IrPt2Si4 in C2/m by SOGGA (remark: doubtful: it includes the strain energy of another functional's geometry) → ΔE_f -0.6 eV per atom
ordered Zr0.5Hf0.5SeTe in P2/m by HSE06 hybrid DFT (remark: doubtful: it includes the strain energy of another functional's geometry) → ΔE_f -1.3 eV per atom
VWTe4 in Cm by rVV10 → ΔE_f -0.1 eV per atom
TbNaO2 in Imma by DFT (PBEsol) → ΔE_f -2.7 eV per atom
Au7Si2 in P-3m1 by HSE06 hybrid DFT (remark: doubtful: it includes the strain energy of another functional's geometry) → ΔE_f 0.2 eV per atom
In3ZnNd in I4mm by PET-OMat-S (machine-learned potential) → ΔE_f -0.3 eV per atom
SnSc5ZrAl in Amm2 by r2SCAN meta-GGA → ΔE_f -0.4 eV per atom
Cu2ZnGeTe4 in I-42m by r²SCAN-L (remark: doubtful: it includes the strain energy of another functional's geometry) → ΔE_f -0.2 eV per atom
InCuAu2 in Fm-3m by PBEsol+D3 (remark: doubtful: it includes the strain energy of another functional's geometry) → ΔE_f -0.2 eV per atom
Sn2In2O5 in P-3m1 by revTPSS (remark: doubtful: it includes the strain energy of another functional's geometry) → ΔE_f -1.2 eV per atom
Pt3Nb2 in I4/mmm by BEEF-vdW → ΔE_f -0.6 eV per atom
Nb2Ti2CN in P3m1 by PET-OMAD-S (machine-learned potential) → ΔE_f -0.9 eV per atom
Cu2Pd6B in Fm-3m by HSE06 hybrid DFT (remark: doubtful: it includes the strain energy of another functional's geometry) → ΔE_f -0.3 eV per atom
AlZn2CuTe4 in Ama2 by HSE06 hybrid DFT → ΔE_f -0.5 eV per atom
Al7NiRh2Ir4 in C2/m by SOGGA (remark: doubtful: it includes the strain energy of another functional's geometry) → ΔE_f -0.9 eV per atom
Hf4B2GeZn in P-6m2 by mBEEF → ΔE_f -0.4 eV per atom
Pb4O2TeSe in Amm2 by DFT (PBEsol) → ΔE_f -0.6 eV per atom
HfCu2Cs2Se4 in C222 by r2SCAN meta-GGA → ΔE_f -1.2 eV per atom
AuLa2LiO2Se2 in P-4m2 by r2SCAN meta-GGA → ΔE_f -2.4 eV per atom
SrAl2S4 in I422 by HSE06 hybrid DFT → ΔE_f -1.6 eV per atom
PtRu2Lu3 in P4/mmm by r2SCAN meta-GGA → ΔE_f -0.8 eV per atom
AlMg2 in C2/c by HSE06 hybrid DFT → ΔE_f 0.0 eV per atom
Lu2YAlO6 in R-3 by MS2 (remark: doubtful: it includes the strain energy of another functional's geometry) → ΔE_f -3.5 eV per atom
Sr2NH in Fd-3m by SevenNet-l3i5+D3(BJ) (machine-learned potential) → ΔE_f -0.7 eV per atom
MgSr2S3 in P-3m1 by MS2 → ΔE_f -2.0 eV per atom
ZnPtRuTi in F-43m by HSE06 hybrid DFT (remark: doubtful: it includes the strain energy of another functional's geometry) → ΔE_f -0.9 eV per atom
SnZn2Au8 in C2/m by DFT (PBEsol) → ΔE_f -0.1 eV per atom
Pb4Fe3Mn in R3 by DFT (PBEsol) → ΔE_f 0.6 eV per atom
Sc2V2SiGe in I4mm by GAM → ΔE_f -0.5 eV per atom
GaCu2La in P6_3/mmc by HSE06 hybrid DFT (remark: doubtful: it includes the strain energy of another functional's geometry) → ΔE_f -0.4 eV per atom
Al6NiCo3 in Amm2 by r2SCAN meta-GGA (remark: doubtful: it includes the strain energy of another functional's geometry) → ΔE_f -0.5 eV per atom
ReOF4 in C2/c by rVV10 → ΔE_f -2.2 eV per atom